DFT results

- RuV11 (C2/m), tantalum dopant on a vanadium site (Ta_V) (site 3 of 5), 1 out of 22: DFT-HSE06 density of states within about 0.4 eV of the Fermi energy 0.946 states/eV per atom
- InNi4Pd (F-43m): MACE-MPA-0 (machine-learned potential) G_H 56.49 GPa, E_VRH 151.4 GPa, elastic modulus C11 220.4 GPa, elastic modulus C12 126.2 GPa, elastic modulus C44 63.77 GPa, Poisson's ratio (Hill) 0.340
- Ir3MoZr4 (I4/mmm), neutral zirconium-site vacancy (V_Zr), 32-atom supercell, referenced to the pure elements: vdW-DF2 (remark: doubtful: it includes the strain energy of another functional's geometry) defect formation energy 2.10 eV
- TiSc4As5 (I4/m): DFT-PBEsol density of states within about 0.4 eV of the Fermi energy 0.336 states/eV per atom